Simulation summary

Within RPBE, the (11-22) twin boundary in WC-type WC (remark: not checked against measurements) is found to have a GBE (grain boundary energy) of 3.337 J/m^2. the Σ31 (651)[-111] symmetric tilt grain boundary in fcc Al was studied in r2SCAN meta-GGA (remark: this method missed its lab check), where its grain boundary energy (γ_gb) equals 0.545 J/m^2 and its excess volume per unit area equals 0.33 Å. the Σ5 (110)/(7-10)[001] asymmetric tilt grain boundary in fcc Cu was studied in DFT (PBEsol) (remark: the same calculation in r2SCAN missed its lab check), where its GBE (grain boundary energy) equals 1.091 J/m^2. (202̄5)[12̄10] symmetric tilt grain boundary in hcp Os was studied in RPBE (remark: the same calculation in r2SCAN missed its lab check; a lower structure may exist; may depend on the cell's size), where its GBE (grain boundary energy) equals 1.789 J/m^2. the Σ67 (337)[1-10] symmetric tilt grain boundary in fcc Rh was studied in DFT (PBEsol) (remark: the same calculation in r2SCAN missed its lab check; a lower structure may exist), where its GBE (grain boundary energy) equals 1.287 J/m^2. Within RPBE, the Σ83 (119)[1-10] symmetric tilt grain boundary in rock-salt TiC (remark: not checked against measurements; a lower structure may exist) is found to have a GBE (grain boundary energy) of 1.757 J/m^2. Within RPBE, the Σ41 (443)[1-10] symmetric tilt grain boundary in CsCl-type RhAl (remark: not checked against measurements; a lower structure may exist) is found to have a GBE (grain boundary energy) of 1.426 J/m^2. the Σ19 (331)[1-10] symmetric tilt grain boundary in fcc Ag was studied in r2SCAN meta-GGA (remark: this method missed its lab check), where its grain boundary energy (γ_gb) equals 0.492 J/m^2 and its excess volume per unit area equals 0.28 Å. Within DFT (PBEsol), the Σ25 (430)[001] symmetric tilt grain boundary in CsCl-type NiAl (remark: not checked against measurements; may depend on the cell's size) is found to have a GBE (grain boundary energy) of 0.994 J/m^2. Within DFT (PBEsol), the (012) twin interface in TiSi₂ (C54 structure) (cell setting with a < b < c) (remark: not checked against measurements) is found to have a GBE (grain boundary energy) of 1.509 J/m^2. Within r2SCAN meta-GGA, the Σ17 (530)[001] symmetric tilt grain boundary in bcc Nb (remark: this method missed its lab check) is found to have a grain boundary energy (γ_gb) of 1.072 J/m^2 and an excess volume per unit area of 0.19 Å. Σ3 [11̄0] asymmetric tilt grain boundary with (7 7 1̄1)/(5̄ 5̄ 13) boundary planes in fcc Ir was studied in RPBE (remark: the same calculation in r2SCAN missed its lab check), where its GBE (grain boundary energy) equals 1.178 J/m^2. Within r2SCAN meta-GGA, the Σ3 (112)[1-10] symmetric tilt grain boundary in diamond-cubic Si (remark: not checked against measurements; a lower structure may exist) is found to have a GBE (grain boundary energy) of 0.426 J/m^2 and an excess volume per unit area of 0.39 Å. the Σ9 CSL boundary in fcc Au (asymmetric tilt, (771)/(5̄5̄7) planes, [11̄0] axis) was studied in r2SCAN meta-GGA (remark: this method missed its lab check; a lower structure may exist; may depend on the cell's size), where its grain boundary energy (γ_gb) equals 0.319 J/m^2 and its excess volume per unit area equals 0.37 Å. Within r2SCAN meta-GGA, the Σ51 (117)[1-10] symmetric tilt grain boundary in rock-salt MgO (remark: not checked against measurements) is found to have a GBE (grain boundary energy) of 2.053 J/m^2 and an excess volume per unit area of 1.30 Å. the Σ3 [11̄0] asymmetric tilt CSL boundary joining the (557̄) and (1̄1̄3) planes in diamond-cubic carbon was studied in r2SCAN meta-GGA (remark: not checked against measurements; a lower structure may exist; may depend on the cell's size), where its GBE (grain boundary energy) equals 2.566 J/m^2 and its excess volume per unit area equals 0.31 Å. the Σ19 (116)[1-10] symmetric tilt grain boundary in CsCl-type RuAl was studied in RPBE (remark: not checked against measurements), where its GBE (grain boundary energy) equals 1.402 J/m^2. the (5̄ 5 6̄)/(1̄ 1 4̄) asymmetric boundary (misorientation angle 28°) in CuAl₂ (θ) was studied in RPBE (remark: not checked against measurements; sensitive to the k-points), where its grain boundary energy (γ_gb) equals 0.3 J/m^2. the Σ5 (210)[001] symmetric tilt grain boundary in rock-salt TiN was studied in RPBE (remark: not checked against measurements), where its GBE (grain boundary energy) equals 1.374 J/m^2. the asymmetric 21.8° grain boundary (1 -5 3)/(1 -17 5) (Σ21) in L12 Al3Sc was studied in DFT (PBEsol) (remark: not checked against measurements), where its grain boundary energy (γ_gb) equals 1.07 J/m^2. Within DFT (PBEsol), the TiO₂ (rutile) (401)[010] STGB (remark: not checked against measurements; may depend on the cell's size; a lower structure may exist; the boundary is a wide layer) is found to have a GBE (grain boundary energy) of 0.960 J/m^2. the asymmetric 21.8° grain boundary (1 -5 3)/(1 -17 5) (Σ21) in bcc Mo was studied in RPBE (remark: not checked against measurements), where its grain boundary energy (γ_gb) equals 1.91 J/m^2. (101̄1)[12̄10] symmetric tilt grain boundary in hcp Ti was studied in RPBE (remark: the same calculation in r2SCAN missed its lab check; sensitive to the k-points), where its GBE (grain boundary energy) equals 0.132 J/m^2. the (7 1̄ 2)//(5 3̄ 2̄) asymmetric boundary (51°) in FeB-structured TiSi was studied in DFT (PBEsol) (remark: not checked against measurements; a lower structure may exist), where its grain boundary energy (γ_gb) equals 1.55 J/m^2.